Calculated properties

Q: What does GW (G0W0 from PBEsol) give for ordered Sc0.75In0.25N in No. 65?
A: The computed direct band gap is 1.727 eV.

Q: What does Stillinger-Weber (force field) give for Cd7S5Se2 in No. 160 (remark: without LO-TO splitting)?
A: The ω_max(Γ) is 377 cm⁻¹.

Q: What does GFN1-xTB (tight binding) give for wurtzite Si0.5Ge0.5 in No. 186?
A: The volume is 23.2 Å^3/atom.

Q: What does PBE+D3(BJ) give for MoTe2 in No. 11 (biaxially strained by +3% in the (001) plane, cell otherwise fixed)?
A: The DOS within ~0.4 eV of E_F is 0.402 states/eV per atom, the E(ε) − E(0) is 23.19 meV per atom and the avg. in-plane stress (+ = tension) is 4.913 GPa.

Task: estimate the PBEsol result for YAuTi2O6 in Pmn21.
Answer: m_e* 2.11 mₑ

Task: estimate the PBEsol result for MoSn2 in No. 180 (-0.8% (0001) biaxial strain).
Answer: volume 18.9 Å^3/atom

Task: estimate the LDA result for AsCoCr in No. 129.
Answer: net magnetization 0.62 Bohr magnetons per atom

Task: estimate the HSE06@PBE result for LaLuS3 in No. 12.
Answer: computed direct band gap 3.259 eV

Task: estimate the PBEsol result for BiFe2O6Ti in No. 146 (+2.4% axial strain in the [1-100] direction) (remark: not the ground state).
Answer: volume 11.5 Å^3/atom

Q: What does MACE-MPA-0 (machine-learned potential) give for Cd3S2Se in No. 156 (+1% axial strain in the [0001] direction)?
A: The E(ε) − E(0) is 0.473 meV per atom and the longitudinal stress in uniaxial tension (+) or compression (−) is 0.566 GPa.

Q: What does r2SCAN give for Hf2Ti3N5 in C2/m (+2% biaxial strain in the (001) plane)?
A: The volume is 10.7 Å^3/atom.

Task: estimate the GLLB-SC result for ordered Sn0.125Si0.875C in No. 8.
Answer: computed band-gap energy 2.84 eV